First-principles data

compound & case & method & result \\
\hline
single NH$_{3}$ molecule on a suspended graphene membrane with a nanopore left by one missing six-membered ring and 6 oxygen atoms replacing the rim carbons & at the transition state for passing through & r²SCAN+rVV10 & distance of its centre of mass from the sheet's mid-plane 0.08 Å; lateral distance of its centre of mass from the defect's centre 0.00 Å; acute angle between the line from the molecule's N to the mean of its H and the sheet's normal 1 degrees; Bader charge of the molecule -0.01 e; shortest distance from the molecule's H to the sheet's O 1.94 Å; longest N-H bond length in the molecule 1.007 Å \\
one H$_{2}$S molecule on free-standing nanoporous monolayer h-BN (one six-atom ring removed, 6 rim atoms each terminated by one H) & at the transition state for passing through & r²SCAN+rVV10 & distance of its centre of mass from the sheet's mid-plane 0.33 Å; lateral distance of its centre of mass from the defect's centre 0.43 Å; acute angle between the line from the molecule's S to the mean of its H and the sheet's normal 61 degrees; Bader charge of the molecule 0.04 e; shortest distance from the molecule's H to the sheet's H 1.81 Å; shortest distance from the molecule's S to the sheet's B 2.63 Å \\